An O atom (bonded to 2 In and 2 Zn; 3.13 Å from the defect) at interstitial H (charge +1; as a hydroxyl; nearest metals Zn at 2.4 Å, Zn at 2.6 Å, In at 2.7 Å, Ga at 3.0 Å and In at 3.0 Å) in a-InGaZnO₄ (cooling rate 270 K/ps) was studied in DFT-r2SCAN (remark: not checked against measurements; a learned potential made the glass; includes a lasting rearrangement of the glass; without the cell's charged background, about 0.2 eV higher per unit of positive charge; with the core hole its sign may differ), where its initial-state O 1s binding-energy shift (relative to its element's mean in the defect-free film) equals 0.21 eV and its initial-state O 1s binding-energy shift (relative to the same atom without the defect) equals 0.30 eV.